{"formula": "trigonal TiTaAlC", "sg": "P-3m1", "case": "(10-10) facet", "xc": "r²SCAN", "E_vac − E_F [eV]": 4.1}
{"formula": "ScPtCu2", "sg": "I4/mmm", "case": "(110) surface", "xc": "r²SCAN", "E_vac − E_F [eV]": 4.1}
{"formula": "orthorhombic Zr3AlO", "sg": "Cmcm", "case": "(130) facet", "xc": "r²SCAN", "E_vac − E_F [eV]": 3.8}
{"formula": "rhombohedral Hf4AuC2N", "sg": "R-3m", "case": "(01-18) facet", "xc": "GGA-PBEsol", "E_vac − E_F [eV]": 3.5}
{"formula": "orthorhombic HfIrCu", "sg": "Cmcm", "case": "(011) facet", "xc": "r²SCAN", "E_vac − E_F [eV]": 3.7}
{"formula": "tetragonal BaCuSb2", "sg": "P4/nmm", "case": "(201) facet", "xc": "r2SCAN+rVV10", "E_vac − E_F [eV]": 4.0}
{"formula": "Lu2CTe", "sg": "P63/mmc", "case": "(10-12) surface", "xc": "r2SCAN+rVV10", "E_vac − E_F [eV]": 3.1}
{"formula": "Ta4NbW4", "sg": "I4/mmm", "case": "(211) surface", "xc": "r²SCAN", "E_vac − E_F [eV]": 4.3}
{"formula": "orthorhombic NdNiRu", "sg": "Imma", "case": "(123) facet", "xc": "r²SCAN", "E_vac − E_F [eV]": 3.2}
{"formula": "hexagonal Lu5Si3C", "sg": "P63/mcm", "case": "(10-11) facet", "xc": "r²SCAN", "E_vac − E_F [eV]": 3.0}
{"formula": "orthorhombic MnFe6Co5", "sg": "Cmmm", "case": "(132) facet", "xc": "r²SCAN", "E_vac − E_F [eV]": 4.8}
{"formula": "C15 YIr2", "sg": "Fd-3m", "case": "(311) surface", "xc": "GGA-PBEsol", "E_vac − E_F [eV]": 4.1}